First-principles data

At the DFT-HSE06 level, the (10-10) surface plane of Rh2NiIn3 in P-3m1 (slab thickness = 7.8 Å) shows a calculated bandgap energy of 0.00 eV. According to r2SCAN+SOC, a neutral Mo-on-Cu antisite (next to 4 Cu, 4 Mo and 4 Pt) in Mo3Pt2Cu3 in P-4m2 (periodic cell with 32 atoms) has an average DOS within approximately ±0.4 eV of the Fermi level of 0.587 states/eV per atom.